Calculations on AsTeS2 (space group P1) with r2SCAN+rVV10 yield an E_form of -0.04 eV per atom.
With DFT-r2SCAN, we obtain for Zn2CoTa2O8 (space group C2/c) a crystal density of 7.77 g/cm^3, an energy relative to competing phases of 17 meV atom⁻¹ and a cohesive energy of 5.92 eV per atom.
Calculations on the (010) surface of Cu2CdIn2Se5 (space group Cm) with DFT-r2SCAN yield a surface energy σ of 0.45 J/m².
Calculations on ZnBe2S3 (space group Fdd2) with HSE06 with spin-orbit coupling where it matters, averaged at 300 K, over all directions yield an average hole effective mass (HSE06) of 0.82 m₀.
Calculations on Al8BiAs7 (space group F-43m) with DFT-r2SCAN yield a κ_lat along the a axis at 300 K from the phonon Boltzmann equation in r2SCAN of 37.71 W/m-K, a lattice thermal conductivity along the b axis at 300 K (BTE, r2SCAN) of 37.71 W/m-K, a κ_L,c(300 K) from DFT (r2SCAN) + phonon BTE of 37.71 W/m-K, a phonon MFP at 50% of cumulative κ_L at 300 K from the Boltzmann transport equation with r2SCAN of 199.3 nm, a direction-averaged phonon thermal conductivity of the isotopically pure crystal at 300 K from the Boltzmann transport equation with r2SCAN of 37.71 W/m-K and a 4ph scattering rate Γ_4ph normalised by the total rate for heat-carrying modes at 300 K (BTE with r2SCAN force constants) of 14.3 %.
With r2SCAN+rVV10, we obtain for WTeSe (space group P-3m1) an E_form of -0.30 eV per atom.
Calculations on α-SrGeO3 with AMSET (on r2SCAN's bands) yield an electron mobility in the photodiode of 30.2 cm² V⁻¹ s⁻¹ and a mobility μ_p of holes in the photodiode material of 1.2 cm² V⁻¹ s⁻¹.
With r2SCAN+rVV10, we obtain for CuIn2PS2 (space group I-4m2) a G-modulus of 28 GPa and a Young's modulus of elasticity of 75 GPa.
Calculations on ilmenite-type MgSnO3 (space group R-3) with r2SCAN, of the electrons alone, at long wavelengths yield a birefringence δ of 0.089 and an index of refraction of 1.889.
With DFT-HSE06, we obtain for Zn8Se7S (space group F-43m) a calculated band gap including spin-orbit coupling of 2.26 eV, a crystal density of 5.06 g/cm^3 and an energy relative to competing phases of 5 meV atom⁻¹.
With DFT-r2SCAN, we obtain for Mg(SH)I (space group P63mc) an E_form of -0.94 eV per atom.
Calculations on CsLuCdTe3 (space group Cmcm) with r2SCAN+rVV10 yield a G-modulus of 15 GPa and a Young's modulus of elasticity of 38 GPa.
With DFT-r2SCAN, we obtain for Bi6O8S (space group R-3) a bulk elastic modulus of 18 GPa.
With DFT-HSE06, we obtain for KAlMo2O8 (space group P-3m1) an E_form of -2.28 eV per atom.
With Boltzmann equation in r2SCAN, we obtain for spinel CdIn2O4 (space group Fd-3m) a fraction of the phonon thermal conductivity carried by interband tunneling at 300 K (r2SCAN BTE) of 3.00 %, a κ_ph anisotropy ratio (max/min, 300 K, r2SCAN-BTE) of 1.00, a minimum principal component of κ_ph(300 K) from the BTE at the r²SCAN level of 16.51 W/m-K, a mean relative phonon linewidth at 300 K (BTE, r2SCAN) of 1.40 %, an average κ_L at 300 K (BTE, r2SCAN) of 16.51 W/m-K and a mean phonon thermal conductivity κ_ph at 300 K and 20 nm grain size calculated with the r2SCAN functional of 3.91 W/m-K.
With DFT-r2SCAN, we obtain for a (010)-oriented LuMoO4 surface (space group C2/c) a valence band maximum below the vacuum level of 4.68 eV.